We ran r2SCAN on HSE06 geometries on a substitutional K impurity at the Ga site in hexagonal GaN (charge 0, spin 1, about Cs symmetry, nucleus: Ga with 4 N at 1.94 to 2.00 Å, 4.95 Å from the atom with the most spin) and found that its C_Q(⁶⁹Ga) is 10.6 MHz and its spin density integrated over the atom's Voronoi cell is -0.001 electrons.

When a substitutional Ag impurity at the Ga site in β-Ga2O3 (charge 0, spin 1, on the Ga site with 6 O at a mean 2.00 Å, about Cs symmetry, nucleus: Ga with 4 O at 1.83 to 1.86 Å, 3.36 Å from the atom with the most spin, mean of 2 alike) is calculated with DD-PBE0 on HSE06 geometries, the C_Q(⁶⁹Ga) is 13.0 MHz and the spin density integrated over the atom's Voronoi cell is 0.001 electrons.